compound & symmetry & system & theory & remark & result \\
\hline
Ti$_2$RuZn & No. 123 & - & OFR2 & - & N(E) within ~0.4 eV of E$_F$ 0.547 states/eV per atom \\
Pb4SnSe2Te3 & Cm & - & HSE06 hybrid DFT & - & a 15.04 angstrom; cell parameter along the b axis 4.489 angstrom; c lattice constant 11.01 angstrom; D$_{calc}$ 7.667 g/cm³; average nearest-neighbor distance 3.044 angstrom; β (conventional cell) 119.8 ° \\
NiV$_2$F$_{12}$ & No. 2 & freestanding sheet, 1 layer & r²SCAN+rVV10 & - & magnetic moment 0.1 μ_B/atom \\
Ti3RhIr8 & P2/m & - & DFT (PBEsol) & doubtful: two programs disagree under PBEsol & N(E) within ~0.4 eV of E$_F$ 0.736 states/eV per atom \\
Y$_4$P$_3$Bi & No. 221 & - & r2SCAN meta-GGA & - & volume 25 Å3/atom \\
BiSb$_3$S$_2$Se$_4$ & No. 6 & - & HSE06+D3(BJ) & - & calculated band gap E$_g$ 0.2 eV \\
InGa$_5$PAs$_5$ & No. 6 & neutral Ga-site vacancy (site 2 of 5), 24-atom cell & HSE06 hybrid DFT & - & calculated max. energy gap near E$_F$ 0.947 eV; calculated HOMO-LUMO energy gap ΔE$_{HL}$ 0.000 eV \\
ordered In$_{1.5}$Ga$_{0.5}$Te$_5$ & No. 8 & - & PET-OMAD-S+D3(BJ) (machine-learned potential) & - & formation enthalpy -0.2 eV atom⁻¹ \\
V & No. 229 & (001) surface, 10.4 Å film & DFT-LDA & - & N(E) within ~0.2 eV of E$_F$ 1.465 states/eV per atom \\
Ti$_4$MoBi & No. 12 & - & HSE06 hybrid DFT & - & N(E) within ~0.2 eV of E$_F$ 0.395 states/eV per atom \\
Hf$_2$RhZn & No. 123 & - & DFT (PBEsol) & without LO-TO splitting & highest-frequency Γ mode without LO–TO splitting 166 cm-1 \\
NiTe & R3m & sheet, 1 layer & r²SCAN+D3(BJ) & - & calculated band gap E$_g$ 0.0 eV \\
strontium ferromolybdate & No. 87 & (100) surface plane, 5.5 Å thick film & HSE06 hybrid DFT & - & ionisation energy 4.0 eV \\
Fe$_3$Ni & No. 166 & - & r2SCAN meta-GGA & - & a 8.041 angstrom; c lattice constant 2.467 angstrom; D$_{calc}$ 8.157 g/cm³; average nearest-neighbor distance 2.463 angstrom; minimum nearest-neighbour distance 2.463 angstrom \\
KTcCl$_3$ & No. 9 & S on the Cl site (site 1 of 6), 1 in 24 & DFT (PBEsol) & - & substitution energy E$_{sub}$ 0.7 eV \\
MgIn2SnAs4 & I-42m & Ag substituting for Mg, 1 in 5 & r2SCAN meta-GGA & - & substitution energy E$_{sub}$ 2.2 eV \\
LaAg$_2$Sn & No. 194 & (11$\bar{2}$0) surface, 11.9 Å film & r²SCAN+SOC & - & N(E) within ~0.2 eV of E$_F$ 0.632 states/eV per atom \\
Nb$_2$CSb & No. 166 & (11$\bar{2}$0) surface, 8.2 Å film & r²SCAN+SOC & - & N(E) within ~0.2 eV of E$_F$ 0.701 states/eV per atom \\
Co$_3$Ge$_4$ & No. 12 & - & SevenNet-0 (machine-learned potential) & - & formation enthalpy -0.3 eV atom⁻¹ \\
Au$_{13}$In$_3$ & No. 187 & - & DFT (PBEsol) & doubtful & N(E) within ~0.4 eV of E$_F$ 0.291 states/eV per atom \\
MgTl2SiTe2Se2 & C2 & - & PET-OMat-S (machine-learned potential) & - & formation enthalpy -0.5 eV atom⁻¹ \\
Tl$_2$ZnF$_4$ & No. 139 & (100) surface, 4.1 Å film & HSE06 hybrid DFT & - & ionisation energy 7.5 eV \\
Ca$_3$AgIn$_2$ & No. 123 & (110) surface, 13.1 Å film & r2SCAN meta-GGA & - & workfunction 3.2 eV \\
FeSeO4 & Pmn21 & - & HSE06 hybrid DFT & not the ground state & a 6.113 angstrom; cell parameter along the b axis 4.989 angstrom; c lattice constant 4.853 angstrom; D$_{calc}$ 4.461 g/cm³; average nearest-neighbor distance 1.708 angstrom; minimum nearest-neighbour distance 1.613 angstrom \\
HfTi$_5$In$_6$ & No. 71 & (001) surface, 19.0 Å film & DFT (PBEsol) & - & N(E) within ~0.2 eV of E$_F$ 0.948 states/eV per atom \\
LuNiAl$_2$ & No. 63 & (001) surface, 13.5 Å film & BLYP & doubtful: it includes the strain energy of another functional's geometry & E$_{surf}$ 1.4 J/m² \\
ScTa$_5$Nb$_{10}$C$_8$ & No. 6 & close pair & r2SCAN meta-GGA & - & N(E) within ~0.4 eV of E$_F$ 0.425 states/eV per atom \\
CsSnSb & P3m1 & Se substituting for Sb, 1 in 9 & DFT (PBEsol) & doubtful & substitution energy E$_{sub}$ -0.3 eV \\
β-Ti3Au & Pm-3n & Pd substituting for Au, 1 in 16 & vdW-DF2 & - & N(E) within ~0.4 eV of E$_F$ 1.312 states/eV per atom \\
Fe$_4$Al$_3$Ge & No. 123 & - & r2SCAN meta-GGA & - & largest local spin magnetic moment μ$_{spin}$ 1.011 μ_B \\
Zr2WMoS8 & Pm & - & GFN1-xTB (tight binding) & - & N(E) within ~0.4 eV of E$_F$ 0.514 states/eV per atom \\
VSn2PtS8 & Cm & sheet, 1 layer & HSE06+D3(BJ) & - & calculated band gap E$_g$ 1.5 eV \\